Calculated properties

When the (10-10) facet of hexagonal Y3Pd2Sn3 in P-62m (19.6 Å film) is calculated with optB88-vdW, the WF is 3.80 eV.

We ran hybrid DFT (HSE06) on the (001) facet of tetragonal AuCu2 in I41/amd (17.2 Å film) and found that its WF is 4.70 eV.

We ran DFT-PBEsol on the (11-20) surface of BaSrPt in P3m1 (11.0 Å film) and found that its WF is 2.52 eV.

We ran hybrid DFT (HSE06) on the (110) surface of MgGa2 in I4/mmm (6.4 Å film) and found that its WF is 3.92 eV.

We ran hybrid DFT (HSE06) on the (11-20) surface of Co5Cu in P-6m2 (4.9 Å film) (remark: doubtful: the run may have ended in a false, metastable or unconverged electronic or spin state) and found that its WF is 4.32 eV.

We ran DFT (r2SCAN) on the (110) surface of TaOsSb in F-43m (6.5 Å film) and found that its WF is 4.34 eV.

We ran DFT-PBEsol on the (010) surface of Ba3Al2GeSi in Imm2 (12.5 Å film) and found that its WF is 3.07 eV.

When the (010) surface of CrRu2 in Pnma (6.0 Å film) is calculated with DFT (r2SCAN) (remark: doubtful), the WF is 4.70 eV.

When the (11-20) facet of trigonal MgZn2O3 in P-3m1 (4.5 Å film) is calculated with DFT-PBEsol (remark: doubtful), the WF is 4.57 eV.

We ran rMS-RPBEl on the (110) surface of TaPtAl in F-43m (6.4 Å film) and found that its WF is 4.23 eV.

We ran DFT-PBEsol on the (10-10) surface of Pd7Cu4Ga in P-3m1 (3.7 Å film) and found that its WF is 4.86 eV.

When the (11-20) facet of rhombohedral Ba2SrCa in R3m (6.2 Å film) is calculated with hybrid DFT (HSE06), the WF is 2.47 eV.

When the (001) surface of Ba2AgO4 in I4/mmm (12.9 Å film) is calculated with optB86b-vdW, the WF is 3.69 eV.

We ran DFT-PBEsol on the (001) facet of tetragonal Ca4FeO5 in I4/m (9.4 Å film) and found that its WF is 1.93 eV.

When the (110) facet of tetragonal RuPtNi2Al2 in P4mm (3.9 Å film) is calculated with DFT (LDA), the WF is 4.91 eV.

We ran DFT (r2SCAN) on the (110) facet of tetragonal V5Cr4Zn in P4/mmm (6.2 Å film) and found that its WF is 4.89 eV.

When the (10-11) facet of rhombohedral Pt2Ag3 in R-3m (7.2 Å film) is calculated with HSE12s, the WF is 4.65 eV.

We ran DFT-PBEsol on the (11-20) facet of rhombohedral Co3Pd2Ni3 in R3m (3.8 Å film) and found that its WF is 4.66 eV.

We ran hybrid DFT (HSE06) on the (10-11) facet of trigonal Mg2ScPd2 in P-3m1 (12.7 Å film) and found that its WF is 3.57 eV.

We ran HSE12s on the (110) facet of tetragonal NbNi in P4/mmm (13.4 Å film) and found that its WF is 3.98 eV.

When the (110) facet of tetragonal Y4AuAl3 in P4/mmm (5.0 Å film) is calculated with DFT-PBEsol, the WF is 3.17 eV.

We ran MS1 on the (110) facet of cubic HfRu2Ge in Fm-3m (8.8 Å film) and found that its WF is 4.15 eV.

We ran DFT (r2SCAN) on the (110) surface of Fe5AlSi4 in P4/mmm (7.8 Å film) and found that its WF is 4.89 eV.

We ran r²SCAN+SOC on the (100) surface of HfTiCu3 in P4/nmm (9.5 Å film) and found that its WF is 3.87 eV.